Calculated properties

rev-vdW-DF2 gives Ir(hfac)(CO)* → Ir(CO)* + hfac* on the Ir(111) surface (hfac: hexafluoroacetylacetonate) (remark: DFT didn't follow the whole path) a Ir-O distance in the transition state (breaking bond) of 3.19 Å, a magnitude of the transition state's imaginary frequency (rigid slab) of 19 cm-1, a net Bader charge on the adsorbate in the transition state of -0.96 e and a zero-point correction to the forward barrier of -0.05 eV.